Formula  System  Functional  Remark  Result
Al(C2H5)Cp adsorbed on Al/Ru-terminated RuAl(110)  -  optB88-vdW//rev-vdW-DF2  the same calculation in rev-vdW-DF2 missed its lab check; an adsorbate's ring lies on the surface, and has nearly left its metal; some starts fell apart, so it may be short-lived  formation energy (reference species: Al(s), CH4(g), H2(g)) 4.35 eV
Ti(CH3)Cl2 adsorbed on Ti5Si3(0001) exposing both Si and Ti atoms  -  RPBE//rev-vdW-DF2  the same calculation in rev-vdW-DF2 missed its lab check; the program warned about an electronic state  energy of formation from Ti(s), CH4(g), HCl(g) and H2(g) -3.60 eV
Nb(cyclo[CCHCHCHCH]) adsorbed on Si-terminated NbSi2(10-12) precovered with 15.6 Si per nm²  supercell area of 1.53 nm²  rev-vdW-DF2  this method missed its lab check on clean surfaces; the surface itself rearranges; the layer rearranges into a lower form than its reference; the layer has a lower arrangement that the search missed; the layer is metastable  formation energy (reference species: Nb(s), CH4(g), H2(g)) 3.76 eV
C2H5 adsorbed on Mo(110) precovered with 1.8 CH2CHCHCH2 per nm²  1.12 nm² cell  r2SCAN+rVV10//rev-vdW-DF2  the same calculation in rev-vdW-DF2 missed its lab check on clean surfaces; the layer has a lower arrangement that the search missed  formation energy relative to CH4(g) and H2(g) 0.56 eV; weakening of adsorption relative to the clean surface (positive if weaker) 0.18 eV
Fe interstitial close to the Si(001)/Si4O5N2 interface  0.2 Å into the Si from interface 2, bonded to 1 N + 4 Si at charge +2, bonded to 1 N + 5 Si at charge -1, Fermi level at the VBM of Si, against bcc Fe  DFT-r2SCAN  one site in one model; includes a wider rearrangement of the stack; not converged with the cell's size; not checked against measurements  defect formation energy in charge state +2 2.87 eV; defect formation energy in charge state -1 3.68 eV
S on Si's site near the interface of pseudomorphic Si0.75Ge0.25 on Si(001)  2.1 Å into the Si from interface 1, at a site bonded to 4 Si, Fermi level at the VBM of Si0.75Ge0.25, against orthorhombic S8 and Si  DFT-r2SCAN  one site in one model; not checked against measurements  defect formation energy in charge state +2 1.16 eV; defect formation energy in charge state +1 1.13 eV; defect formation energy in charge state 0 1.52 eV
adsorbed COH on θ-CuAl2(101) with mixed Al/Cu termination  -  rev-vdW-DF2  this method missed its lab check  formation energy taking CH4(g), H2O(g) and H2(g) as reference states 2.52 eV
substitutional germanium (Ge_Hf) near the interface in an amorphous HfO2-on-InGaZn4O7 stack, both layers amorphous  1.1 Å into the amorphous HfO2 from interface 1, at a site bonded to 5 O, Fermi level at the VBM of amorphous InGaZn4O7, against Ge and hcp Hf  DFT-HSE06  one site in one model; includes a wider rearrangement of the stack; a hybrid's energy for a metal is a doubtful reference; not checked against measurements  defect formation energy in charge state +2 2.76 eV; defect formation energy in charge state 0 5.15 eV
iridium cyclo[C(CHCH3)CHCHCHCH] fragment on Ir(111) with a 3.9 N/nm² precoverage  supercell area of 1.03 nm²  RPBE//rev-vdW-DF2  the same calculation in rev-vdW-DF2 missed its lab check on clean surfaces  formation energy (reference species: Ir(s), CH4(g), H2(g)) 9.16 eV; weakening of adsorption relative to the clean surface (positive if weaker) 0.57 eV
substitutional Cl on the O site in amorphous Ga-Zn-O (Ga:Zn = 1:1)  in place of an O atom that was bonded to Ga at 1.86 and 1.87 Å and Zn at 1.93 Å, Fermi level at the bottom of the conduction band, with 1/2 Cl2 and 1/2 O2 as references  HSE06 (relaxed in HSE06)  a learned potential made the glass; not checked against measurements; one site in one model  formation energy in charge state +1 1.89 eV
atomic H adsorbed on Ru/Si-terminated CsCl-type RuSi(110) precovered with 3.1 PF3 per nm²  supercell area of 0.97 nm²  optB88-vdW//rev-vdW-DF2  the same calculation in rev-vdW-DF2 missed its lab check on clean surfaces  formation energy E_f with respect to gaseous H2 -0.20 eV; weakening of adsorption relative to the clean surface (positive if weaker) -0.01 eV
V_Ge near the SiO2/Si0.75Ge0.25(110) interface with Si0.75Ge0.25 coherently strained to Si  2.9 Å into Si0.75Ge0.25 from interface 1, 1 Ge/3 Si-bonded site, E_F at VBM(Si0.75Ge0.25), Ge reservoir  DFT-r2SCAN  one site in one model; not converged with the cell's size; not checked against measurements  defect formation energy in charge state 0 3.45 eV